## HgZnCd₄Se₅Te (space group Cm, monoclinic)
HSE06 results
avg. distance from Zn to its 4 NNs: 2.562 Å
avg. distance from Hg to its 4 NNs: 2.723 Å

## Hg₂Cd₃ZnS₄Se₂ (space group P1, triclinic)
HSE06 results
avg. distance from Zn to its 4 NNs: 2.406 Å

## Hg₂ZnMgSTe₃ (space group Pm, monoclinic)
PBEsol results
avg. distance from Zn to its 4 NNs: 2.587 Å
avg. distance from Hg to its 4 NNs: 2.756 Å

## ordered Hg₀.₇₅Zn₀.₂₅Te (space group Pc, monoclinic)
r2SCAN results
avg. distance from Zn to its 4 NNs: 2.678 Å